We ran PBEsol on Hf2SbAsBi2 (P4mm) (remark: doubtful) and found that its electronic DOS in a window of about ±0.4 eV centered on the Fermi energy is 0.296 states/eV per atom.

We ran HSE12 on Ni3Sn (P63/mmc) and found that its electronic DOS in a window of about ±0.4 eV centered on the Fermi energy is 0.309 states/eV per atom.

We ran PBEsol on Ta3AlC2 MAX phase (+0.5% uniaxial strain along [1-100]) and found that its electronic DOS in a window of about ±0.4 eV centered on the Fermi energy is 0.201 states/eV per atom, its E(ε) − E(0) is 0.372 meV atom⁻¹ and its uniaxial stress (tension positive) is 1.925 GPa.

When Pt3Ag (C2/m) is calculated with r²SCAN+D3(BJ), the electronic DOS in a window of about ±0.4 eV centered on the Fermi energy is 1.021 states/eV per atom.

We ran HSE06 on Ta2ZrSi3C6 (P3m1) and found that its electronic DOS in a window of about ±0.4 eV centered on the Fermi energy is 0.261 states/eV per atom.

When WReTeSe3 (Pmn21) is calculated with vdW-DF3-opt1, the electronic DOS in a window of about ±0.4 eV centered on the Fermi energy is 0.389 states/eV per atom.

When Nb3Mo2WB6 (C2) is calculated with HSE06, the electronic DOS in a window of about ±0.4 eV centered on the Fermi energy is 0.296 states/eV per atom.

When In3Al2As2NP2 (Cm) is calculated with optB86b-vdW, the electronic DOS in a window of about ±0.4 eV centered on the Fermi energy is 0.033 states/eV per atom.

We ran r²SCAN-L on LuNi2Ge2 (Fmmm) and found that its electronic DOS in a window of about ±0.4 eV centered on the Fermi energy is 0.642 states/eV per atom.

We ran vdW-DF2 on Hf3Pt2 (C2/m) and found that its electronic DOS in a window of about ±0.4 eV centered on the Fermi energy is 0.978 states/eV per atom.

When TaGeAs (P3212) is calculated with LDA, the electronic DOS in a window of about ±0.4 eV centered on the Fermi energy is 0.429 states/eV per atom and the ΔE_mix vs. P6222 TaGe2 and P6222 TaAs2 is 5.326 meV atom⁻¹.

We ran optB88-vdW on Ba3PtAu2As3 (R32) and found that its electronic DOS in a window of about ±0.4 eV centered on the Fermi energy is 0.340 states/eV per atom and its highest Γ-point phonon frequency of the simulation cell is 195.2 cm-1.

When Co2CuIn (P4/mmm) is calculated with r²SCAN+rVV10, the electronic DOS in a window of about ±0.4 eV centered on the Fermi energy is 0.624 states/eV per atom, the spin polarisation near the Fermi level is -51.32 % and the largest atomic spin magnetic moment is 1.793 Bohr magnetons.

We ran HSE06 on Ti2ZnAl3 (P63/mmc) and found that its electronic DOS in a window of about ±0.4 eV centered on the Fermi energy is 0.446 states/eV per atom, its Voigt–Reuss–Hill shear modulus is 94.21 GPa, its E_Hill is 224.0 GPa, its c11 is 251.8 GPa, its c12 is 45.82 GPa and its c13 is 57.41 GPa.

We ran WC on Zr2Co (I4/mcm) and found that its electronic DOS in a window of about ±0.4 eV centered on the Fermi energy is 1.132 states/eV per atom.

When Cu2ZrTe3 (C2/m) is calculated with LDA, the electronic DOS in a window of about ±0.4 eV centered on the Fermi energy is 0.133 states/eV per atom.

When Ag2GeTe3 (Cm) is calculated with N12, the electronic DOS in a window of about ±0.4 eV centered on the Fermi energy is 0.292 states/eV per atom.

When 1T-PtSe2 is calculated with rVV10, the electronic DOS in a window of about ±0.4 eV centered on the Fermi energy is 0.285 states/eV per atom.

We ran HSE12+SOC on Sr2Mg2Au2SiGe3 (C2) and found that its electronic DOS in a window of about ±0.4 eV centered on the Fermi energy is 0.191 states/eV per atom and its ΔE_mix vs. I-4m2 SrMgAuSi2 and I-4m2 SrMgAuGe2 is -0.826 meV atom⁻¹.

When Fe2Pd4CuPt (Cmmm) is calculated with optB86b-vdW, the electronic DOS in a window of about ±0.4 eV centered on the Fermi energy is 0.830 states/eV per atom, the spin polarisation near the Fermi level is -41.27 % and the largest atomic spin magnetic moment is 3.180 Bohr magnetons.

We ran PBEsol on Nb4Co3Ir5 (P2/m) and found that its electronic DOS in a window of about ±0.4 eV centered on the Fermi energy is 1.312 states/eV per atom, its spin polarisation near the Fermi level is -9.19 % and its highest Γ-point phonon frequency of the simulation cell is 350.4 cm-1.

When MgScCu3Ag (R3m) is calculated with r2SCAN, the electronic DOS in a window of about ±0.4 eV centered on the Fermi energy is 0.490 states/eV per atom, the highest Γ-point phonon frequency of the simulation cell is 287.5 cm-1 and the ΔE_mix vs. F-43m MgScCu4 and F-43m MgScAg4 is 32.34 meV atom⁻¹.

We ran r²SCAN+rVV10 on Cu3AgIn2 (P1) and found that its electronic DOS in a window of about ±0.4 eV centered on the Fermi energy is 0.206 states/eV per atom.

We ran HSE06 on CoPdNi4 (P2/m) (remark: doubtful: it relaxed to a cell whose proportions differ from the given one's by over 8%) and found that its electronic DOS in a window of about ±0.4 eV centered on the Fermi energy is 0.364 states/eV per atom, its spin polarisation near the Fermi level is -44.49 % and its largest atomic spin magnetic moment is 2.384 Bohr magnetons.